Relaxed structures from a DFT study of one impact of a neutral 50 eV Ar atom on Si(100)-(2×1), with one F on each dimer atom; incident along the normal, on a line that passes 1.28 Å from F 1.5 Å above the top and 1.26 Å from Si at the top

They can include metastable forms, forms that only their symmetry keeps from distorting, and reference structures, such as a clean host or a free molecule. Many lattices were held, and may come from another functional. Learned potentials proposed many of the starting structures, and made any amorphous part.

A slab after an impact (16 F, 32 H and 144 Si atoms), relaxed in r2SCAN with the first 64 atoms held:
192
Lattice="10.8715 10.8715 0 -10.8715 10.8715 0 0 0 27.2" pbc="T T F"
H 0.805 0.805 2.004
H 1.912 1.912 2.004
H -1.914 3.522 2
H 3.523 3.523 2.004
H -0.804 4.632 2
H 4.63 4.63 2.004
H -4.63 6.241 2.004
H 0.804 6.24 2
H 6.241 6.241 2.004
H -3.523 7.348 2.004
H 1.914 7.35 2
H 7.348 7.348 2.004
H -7.35 8.957 2
H -1.912 8.959 2.004
H 3.522 8.957 2
H 8.959 8.959 2.004
H -6.24 10.068 2
H -0.806 10.066 2.004
H 4.632 10.068 2
H 10.066 10.066 2.004
H -4.632 11.675 2
H 0.805 11.677 2.004
H 6.24 11.675 2
H -3.522 12.786 2
H 1.912 12.784 2.004
H 7.35 12.786 2
H -1.914 14.393 2
H 3.523 14.395 2.004
H -0.804 15.503 2
H 4.63 15.502 2.004
H 0.804 17.111 2
H 1.914 18.221 2
Si 0 0 2.927
Si -2.718 2.718 2.927
Si 2.718 2.718 2.927
Si -5.436 5.436 2.927
Si 0 5.436 2.927
Si 5.436 5.436 2.927
Si -8.154 8.154 2.927
Si -2.718 8.154 2.927
Si 2.718 8.154 2.927
Si 8.154 8.154 2.927
Si -5.436 10.872 2.927
Si 0 10.872 2.927
Si 5.436 10.872 2.927
Si -2.718 13.589 2.927
Si 2.718 13.589 2.927
Si 0 16.307 2.927
Si -1.359 1.359 4.286
Si -4.077 4.077 4.286
Si 1.359 4.077 4.286
Si -6.795 6.795 4.286
Si -1.359 6.795 4.286
Si 4.077 6.795 4.286
Si -9.513 9.513 4.286
Si -4.077 9.513 4.286
Si 1.359 9.513 4.286
Si 6.795 9.513 4.286
Si -6.795 12.231 4.286
Si -1.359 12.231 4.286
Si 4.077 12.231 4.286
Si -4.077 14.948 4.286
Si 1.359 14.948 4.286
Si -1.359 17.666 4.286
Si -2.713 5.434 5.629
Si 2.704 5.45 5.638
Si -0.018 8.162 5.618
Si -8.149 10.868 5.632
Si 2.739 10.859 5.633
Si 8.15 10.867 5.647
Si 0.051 13.546 5.631
Si -5.451 13.603 5.632
Si 5.432 13.58 5.63
Si -2.707 16.301 5.638
Si 2.729 16.301 5.638
Si 0.002 19.025 5.636
Si 0.001 2.716 5.651
Si -5.417 8.138 5.654
Si 5.455 8.134 5.666
Si -2.73 10.88 5.651
Si -1.372 4.086 6.992
Si 4.063 4.082 6.986
Si -4.055 6.76 7.022
Si 1.316 6.809 6.971
Si -6.777 9.526 6.979
Si -1.384 9.49 6.987
Si 4.092 9.51 6.995
Si -9.5 12.211 7
Si 1.381 12.19 7.002
Si 6.759 12.208 6.997
Si -4.107 12.257 6.999
Si 4.094 14.945 6.987
Si -1.297 14.952 6.962
Si 1.386 17.689 6.98
Si -1.357 20.366 7.002
Si -4.029 17.621 7.078
Si 2.719 2.723 8.343
Si -8.107 8.153 8.321
Si 2.648 8.2 8.292
Si -0.031 10.841 8.325
Si 2.737 13.586 8.32
Si 8.101 13.607 8.306
Si 0.003 21.718 8.347
Si -0.018 5.449 8.35
Si 5.38 5.43 8.394
Si -2.676 8.094 8.385
Si 5.455 10.828 8.404
Si -5.435 10.871 8.357
Si -2.726 13.598 8.384
Si 5.474 16.248 8.384
Si 0.025 16.391 8.408
Si -2.666 19.015 8.431
Si -2.541 15.975 8.863
Si 3.976 6.835 9.604
Si 9.454 12.238 9.583
Si 1.347 4.082 9.666
Si -6.77 6.77 9.662
Si -4.049 9.498 9.659
Si 1.292 9.493 9.705
Si -1.36 12.22 9.661
Si 4.068 12.232 9.701
Si -6.759 12.27 9.721
Si 1.377 14.954 9.653
Si 1.386 20.326 9.702
Si -1.33 6.745 9.82
Si 6.834 9.457 9.797
Si 6.798 14.879 9.813
Si -4.322 14.921 9.95
Si -1.268 17.794 9.958
Si -0.088 2.723 10.903
Si -8.406 11.133 10.874
Si 2.772 5.375 10.963
Si -5.341 8.07 10.987
Si 5.337 8.075 11.018
Si -2.682 10.823 10.997
Si 8.284 10.857 11.04
Si 2.579 10.967 10.977
Si -0.034 13.633 10.953
Si 2.762 16.279 10.998
Si -2.667 5.328 11.202
Si 0.098 8.072 11.185
Si 5.441 13.455 11.166
Si -5.527 13.456 11.331
Si -2.809 16.38 11.346
Si 0.159 19.169 11.344
Si 3.886 9.542 12.218
Si 1.02 1.274 12.331
Si 5.977 6.158 12.329
Si 10.195 10.273 12.35
F -7.428 10.356 12.253
Si -1.298 9.523 12.398
Si 1.281 12.321 12.383
Si -1.328 14.9 12.443
Si 4.071 14.911 12.423
Si -1.311 3.889 12.528
Si 4.144 4.234 12.486
Si 1.509 6.626 12.483
Si -4.029 6.766 12.47
Si 6.8 11.984 12.466
Si -3.996 12.058 12.512
Si 1.505 17.598 12.503
Si -6.353 9.094 12.805
Si 2.253 3.059 13.483
Si 5.603 10.218 13.581
Si -0.468 11.364 13.611
Si -2.189 13.056 13.626
Si 2.22 14.083 13.614
Si 0.5 15.791 13.623
Si 0.569 4.79 13.656
Si 3.133 7.9 13.653
Si -2.946 8.501 13.678
Si 5.085 16.612 13.67
Si 8.385 13.083 13.808
Si 3.343 18.245 13.834
Si -4.611 10.212 13.861
Si 5.556 7.749 14.011
Si 9.405 10.986 14.407
F -8.169 13.341 14.922
F 2.433 8.448 14.995
F 8.198 10.105 15.005
F 5.163 10.87 14.986
F -2.356 8.01 15.092
F -0.088 11.03 15.137
F 2.571 13.72 15.141
F 7.754 13.751 15.134
F 0.12 16.146 15.146
F 5.56 16.169 15.139
F 0.229 5.2 15.174
F -2.531 13.42 15.154
F -4.944 10.585 15.385
F 2.969 18.509 15.372
F 10.489 11.023 15.57
